orthorhombic RuPd3Ni2Si3 in Amm2 / r2SCAN meta-GGA / near-Fermi-level density of states (DOS, window half-width ≈ 0.2 eV) 0.461 states/eV per atom / Voigt–Reuss–Hill shear modulus 60.52 GPa / polycrystalline Young's modulus (Hill) 165.1 GPa / Poisson's ratio (Voigt–Reuss–Hill average) 0.364 / v_L (polycrystal) 5.656 km/s / transverse acoustic velocity v_T in polycrystalline form 2.617 km/s
trigonal Rb2NaTa3O9 in P-3m1 / MS2 (remark: doubtful: it includes the strain energy of another functional's geometry) / formation energy from the elements -2.70 eV/atom
alpha-MoB2, +1.5% (11-20) biaxial strain / r²SCAN+D3(BJ) / near-Fermi-level density of states (DOS, window half-width ≈ 0.2 eV) 0.484 states/eV per atom / average Fermi velocity 6.607 10⁵ m/s / strain energy E_s 7.756 meV atom⁻¹ / avg. in-plane stress (+ = tension) 9.385 GPa
monoclinic MnZnF4 in C2/c / DFT (PBEsol) / highest spin magnetic moment among all atomic sites 4.314 μB / ΔE relative to P-1 45.50 meV atom⁻¹
AlB2N2As in P3m1 / PET-MAD-S 1.6 (machine-learned potential) / softest optical mode frequency at q = 0 (negative if unstable) 168.3 cm^-1
cubic RuAl2 in Fm-3m / SCAN+rVV10 / cell volume per atom 16.1 Å³ per atom
FeNi6Zn in P4/mmm / DFT (PBEsol) / lattice constant a 3.507 angstrom / lattice constant c 6.973 angstrom / ρ_calc 9.167 g/cc / mean nearest-neighbour (NN) spacing 2.454 angstrom
monoclinic CaPdGa in P21/c, +3% (100) biaxial strain / r2SCAN meta-GGA / cell volume per atom 21.3 Å³ per atom
Ag2ZnSiTe4 in I-4 / TASK (remark: doubtful) / m_e* 0.35 mₑ
trigonal PbBPO5 in P3221 / HSE06 hybrid DFT / calculated minimum direct band gap 6.192 eV / median optical excitation energy 11.63 eV
trigonal InGa7Se7S in P3m1, +3% (0001) biaxial strain / r²SCAN+D3(BJ) / cell volume per atom 25.7 Å³ per atom
orthorhombic NiGe2 in Cmce / r2SCAN meta-GGA / calculated E_gap 0.00 eV